Compound	Space group	Theory	Remark	Result
La4NiGa3	Pmm2, orthorhombic	PET-OMat-S (machine-learned potential)	-	formation energy per atom -0.51 eV atom⁻¹
HgBe3S2Se2	Cmm2, orthorhombic	MACE-MPA-0 (machine-learned potential)	-	bulk modulus B 71 GPa
Ag2HfSeTe2	Cmc21, orthorhombic	PET-OMat-S (machine-learned potential)	without LO-TO splitting	highest-frequency Γ mode without LO–TO splitting 214 cm^-1
titanium orthosilicate	P2/c, monoclinic	DFT-PBEsol	-	me* 1.53 m0